With r2SCAN, we obtain for Mn2PdGe in P4/mmm, no. 123 an energy of formation of -0.30 eV per atom. Calculations on Cu3In in P63/mmc with LAK (remark: doubtful: it includes the strain energy of another functional's geometry) yield an energy of formation of 0.03 eV per atom. Calculations on CaAl2Bi2 in R-3m, no. 166 with rSCAN (remark: doubtful: it includes the strain energy of another functional's geometry) yield an energy of formation of -0.32 eV per atom. Calculations on Cs2HfBrI5 in I4mm with PBEsol yield an energy of formation of -1.53 eV per atom. Calculations on PrAuSn in P63mc, no. 186 with r2SCAN yield an energy of formation of -0.95 eV per atom. With r2SCAN, we obtain for TaMoSi in Cmcm, no. 63 an energy of formation of -0.36 eV per atom. Calculations on ordered TiPtGe0.5Si0.5 in R3m, no. 160 with RPA@r2SCAN yield an energy of formation of -0.89 eV per atom. With PBEsol, we obtain for Ti3C2 in C2/m, no. 12 an energy of formation of -0.87 eV per atom. Calculations on Ta2AuZn in Cmm2, no. 35 with rev-vdW-DF2 (remark: doubtful: it includes the strain energy of another functional's geometry) yield an energy of formation of -0.09 eV per atom. With PBEsol, we obtain for Cr3Si in Pm-3n an energy of formation of -0.40 eV per atom. Measurements on Cr3Si (Pm-3n) find a formation enthalpy of -33.7 kcal/mol (cubic). Calculations on Rb2CaThTe4 in P2/m with optB88-vdW yield an energy of formation of -1.43 eV per atom. With r2SCAN, we obtain for SrZnF4 in I41/a, no. 88 an energy of formation of -3.40 eV per atom. With LAK, we obtain for In3Ga2Sb3Te3 in Pmm2 (remark: doubtful: it includes the strain energy of another functional's geometry) an energy of formation of -0.36 eV per atom. Calculations on CaZn2TeO6 in R3, no. 146 with PBEsol yield an energy of formation of -1.70 eV per atom. With MS-PBEl, we obtain for CsLiZrF6 in P312 an energy of formation of -3.36 eV per atom. With PBEsol, we obtain for ZrMoS4 in Pmmn, no. 59 (remark: doubtful: it includes the strain energy of another functional's geometry) an energy of formation of -1.09 eV per atom. Calculations on ordered PbGe1.5Si1.5 in Pm, no. 6 with PET-OMAD-S (machine-learned potential) yield an energy of formation of 0.23 eV per atom. With mBEEF, we obtain for GeSc2STe3 in R3m, no. 160 (remark: doubtful: it includes the strain energy of another functional's geometry) an energy of formation of -1.07 eV per atom. With PET-MAD-S 1.6 (machine-learned potential), we obtain for ordered Hf0.5Zr2.5Rh2Cu in I4mm, no. 107 an energy of formation of -0.59 eV per atom. With SevenNet-l3i5 (machine-learned potential), we obtain for Rb2MgI3Cl in Immm, no. 71 an energy of formation of -1.55 eV per atom. Calculations on HInS2 in R3m, no. 160 with RPA@r2SCAN yield an energy of formation of -0.53 eV per atom. Calculations on Ba6Cu2AuBi3 in Immm, no. 71 with rev-vdW-DF2 yield an energy of formation of -0.66 eV per atom. With HSE06, we obtain for ZnTiO3 (zinc metatitanate) in Cmc21, no. 36 (remark: doubtful: it includes the strain energy of another functional's geometry) an energy of formation of -2.47 eV per atom. Experimentally, ZnTiO3 (R-3) has a formation enthalpy of -309.1 kcal/mol (298 K). Calculations on Zr2TiSSe5 in Cm, no. 8 with HSE06+D3(BJ) yield an energy of formation of -1.50 eV per atom. With r2SCAN+SOC, we obtain for Ti3TaGa2N2 in P3m1 an energy of formation of -1.19 eV per atom. With HSE06, we obtain for CdPb3Se3Te in R3m, no. 160 an energy of formation of -0.49 eV per atom. Calculations on Lu2C3N6 in C2/m, no. 12 with SCAN (remark: doubtful: it includes the strain energy of another functional's geometry) yield an energy of formation of -0.95 eV per atom. Calculations on ordered Rb0.5K0.5TlBrCl in P2/m, no. 10 with LDA yield an energy of formation of -1.50 eV per atom. Calculations on CsKTe in P42/mmc, no. 131 with MACE-MPA-0 (machine-learned potential) yield an energy of formation of -1.02 eV per atom. With PET-OMAD-S (machine-learned potential), we obtain for CuGaS2 in Cc an energy of formation of -0.62 eV per atom. With r2SCAN+rVV10+SOC, we obtain for AuAlSeS in Pma2, no. 28 an energy of formation of -0.72 eV per atom. With r2SCAN, we obtain for ordered Mg0.2Zn0.8O in R-3m, no. 166 an energy of formation of -1.82 eV per atom.